First-principles data

## potassium lithium antimonide (KLi₂Sb) (space group Pmmn), (010) slab, 14.0 Å thick film
HSE06 results
avg. NN distance rNN: 2.915 Å
z_max − z_min of the slab's atomic positions: 13.29 Å
shortest interatomic contact: 2.691 Å

## ordered In₀.₅Al₀.₅As₀.₂₅Sb₀.₇₅ (space group P3m1), (112̄0) slab, 6.6 Å thick film
r2SCAN results
avg. NN distance rNN: 2.623 Å
z_max − z_min of the slab's atomic positions: 5.165 Å
shortest interatomic contact: 2.406 Å

## tantalum tungsten boride (TaW₂B₄) (space group Immm), (100) slab, 7.7 Å thick film
r2SCAN results
avg. NN distance rNN: 2.027 Å
z_max − z_min of the slab's atomic positions: 6.266 Å
shortest interatomic contact: 1.790 Å

## V2NiCu (space group P4/mmm), (110) surface, 3.5 Å film
r2SCAN results
avg. NN distance rNN: 2.376 Å
z_max − z_min of the slab's atomic positions: 1.618 Å
shortest interatomic contact: 2.338 Å

## BaCdOS (space group P63mc), (11-20) surface, 10.4 Å film
HSE06 results
avg. NN distance rNN: 2.289 Å
z_max − z_min of the slab's atomic positions: 8.539 Å
shortest interatomic contact: 2.057 Å

## Ru4CoAl5 (space group P4/mmm), (110) surface, 4.2 Å film
r2SCAN results
avg. NN distance rNN: 2.502 Å
z_max − z_min of the slab's atomic positions: 2.277 Å
shortest interatomic contact: 2.424 Å

## TlMnSbI₆ (space group P312), (112̄0) slab, 15.0 Å thick film
HSE06 results
avg. NN distance rNN: 2.878 Å
z_max − z_min of the slab's atomic positions: 14.53 Å
shortest interatomic contact: 2.671 Å

## tantalum iridium silicide (TaIrSi) (space group Pnma), (110) slab, 4.9 Å thick film
r2SCAN results
avg. NN distance rNN: 2.437 Å
z_max − z_min of the slab's atomic positions: 3.703 Å
shortest interatomic contact: 2.362 Å

## rubidium niobium chloride (Rb₂NbCl₆) (space group Fm3̄m), (111) slab, 23.0 Å thick film
r2SCAN results
avg. NN distance rNN: 2.662 Å
z_max − z_min of the slab's atomic positions: 20.24 Å
shortest interatomic contact: 2.410 Å

## Sc-Rh-Ga compound Sc₄RhGa₃ (space group P4/mmm), (110) slab, 4.7 Å thick film
r2SCAN results
avg. NN distance rNN: 2.770 Å
z_max − z_min of the slab's atomic positions: 2.670 Å
shortest interatomic contact: 2.605 Å

## Tl2ZnSiTe4 (space group I-42m), (100) surface, 4.2 Å film
HSE06 results
avg. NN distance rNN: 2.775 Å
z_max − z_min of the slab's atomic positions: 2.745 Å
shortest interatomic contact: 2.528 Å

## Sc-Pd-Ag compound Sc₂Pd₂Ag (space group P4/mbm), (100) slab, 11.0 Å thick film
r2SCAN results
avg. NN distance rNN: 2.730 Å
z_max − z_min of the slab's atomic positions: 9.501 Å
shortest interatomic contact: 2.645 Å

## Y-Rh-Bi compound YRhBi₂ (space group P4/nmm), (100) slab, 6.8 Å thick film
r2SCAN results
avg. NN distance rNN: 2.910 Å
z_max − z_min of the slab's atomic positions: 5.098 Å
shortest interatomic contact: 2.640 Å

## indium bismuth telluride (In₂BiTe) (space group Cmcm), (010) slab, 8.9 Å thick film
r2SCAN results
avg. NN distance rNN: 2.992 Å
z_max − z_min of the slab's atomic positions: 7.220 Å
shortest interatomic contact: 2.981 Å

## NaNpCO₅ (space group Pmn2₁), (100) slab, 7.3 Å thick film
PBEsol results
avg. NN distance rNN: 1.596 Å
z_max − z_min of the slab's atomic positions: 7.119 Å
shortest interatomic contact: 1.257 Å

## zinc selenide (ZnSe) (space group R3m), (112̄0) slab, 4.0 Å thick film
HSE06 results
avg. NN distance rNN: 2.381 Å
z_max − z_min of the slab's atomic positions: 2.395 Å
shortest interatomic contact: 2.379 Å

## InAlS3 (space group Cmc21), sheet, 2 layers
HSE06+D3 results
avg. NN distance rNN: 2.307 Å
thickness excluding van der Waals radii: 16.94 Å
average interlayer spacing: 9.812 Å

## Ni2GeSi (space group Pmc21), (010) surface, 11.3 Å film
r2SCAN results
avg. NN distance rNN: 2.280 Å
z_max − z_min of the slab's atomic positions: 10.01 Å
shortest interatomic contact: 2.204 Å

## Nb-W-Rh compound Nb₆WRh (space group I4/mmm), (100) slab, 9.1 Å thick film
r2SCAN results
avg. NN distance rNN: 2.717 Å
z_max − z_min of the slab's atomic positions: 6.883 Å
shortest interatomic contact: 2.621 Å

## zircon-type GdCrO₄, (110) slab, 10.1 Å thick film
PBEsol results
avg. NN distance rNN: 1.788 Å
z_max − z_min of the slab's atomic positions: 9.540 Å
shortest interatomic contact: 1.656 Å

## Sr2MgZn (space group P4/mmm), (110) surface, 8.2 Å film
r2SCAN results
avg. NN distance rNN: 3.344 Å
z_max − z_min of the slab's atomic positions: 5.628 Å
shortest interatomic contact: 3.197 Å

## Lu-Zn compound LuZn₂ (space group Imma), (110) slab, 9.1 Å thick film
r2SCAN results
avg. NN distance rNN: 2.642 Å
z_max − z_min of the slab's atomic positions: 8.354 Å
shortest interatomic contact: 2.502 Å

## V-Ni compound VNi (space group P4/mmm), (110) slab, 5.3 Å thick film
r2SCAN results
avg. NN distance rNN: 2.445 Å
z_max − z_min of the slab's atomic positions: 3.422 Å
shortest interatomic contact: 2.431 Å

## MoGeSi (space group P4/nmm), (100) slab, 13.6 Å thick film
r2SCAN results
avg. NN distance rNN: 2.521 Å
z_max − z_min of the slab's atomic positions: 12.08 Å
shortest interatomic contact: 2.413 Å

## TiBr2 (space group C2/m), sheet, 2 layers
r2SCAN+D3(BJ) results
avg. NN distance rNN: 2.590 Å
thickness excluding van der Waals radii: 10.49 Å
average interlayer spacing: 6.709 Å

## ordered In₀.₅Ga₀.₅P₀.₅As₀.₅ (space group Pmm2), (010) slab, 18.3 Å thick film
HSE06 results
avg. NN distance rNN: 2.471 Å
z_max − z_min of the slab's atomic positions: 16.77 Å
shortest interatomic contact: 2.344 Å

## Fe-Co-Pt-Ni compound Fe₅Co₃PtNi (space group P4mm), (110) slab, 3.8 Å thick film
r2SCAN results
avg. NN distance rNN: 2.395 Å
z_max − z_min of the slab's atomic positions: 2.139 Å
shortest interatomic contact: 2.332 Å

## Co-Pt-Ni-Al compound Co₂Pt₂NiAl, slab model of the (010) surface, ≈7-Å-thick layer with the outermost Al substituted by Fe, indices in the ordered crystal's lattice basis
PBEsol results
avg. NN distance rNN: 2.464 Å
thickness excluding van der Waals radii: 5.492 Å
minimum distance d_min from a substitution site to any atom in the rest of the slab: 2.513 Å

## Co₂Ge₃O₈ (space group C2/m), (100) slab, 9.5 Å thick film
HSE06 results
avg. NN distance rNN: 1.876 Å
z_max − z_min of the slab's atomic positions: 7.955 Å
shortest interatomic contact: 1.847 Å

## Sr-Y-Zn-Ga compound SrYZn₂Ga₂ (space group P3̄m1), (112̄0) slab, 6.7 Å thick film
r2SCAN results
avg. NN distance rNN: 2.767 Å
z_max − z_min of the slab's atomic positions: 4.752 Å
shortest interatomic contact: 2.541 Å

## Fe-Pt compound FePt₂, slab model of the (101̄0) surface, around 15 angstroms thick, outermost iron swapped out for manganese
PBEsol results
avg. NN distance rNN: 2.521 Å
thickness excluding van der Waals radii: 13.71 Å
minimum distance d_min from a substitution site to any atom in the rest of the slab: 2.509 Å

## GaAl₃N₃As (space group P3m1), (112̄0) slab, 8.2 Å thick film
r2SCAN results
avg. NN distance rNN: 1.929 Å
z_max − z_min of the slab's atomic positions: 8.418 Å
shortest interatomic contact: 1.778 Å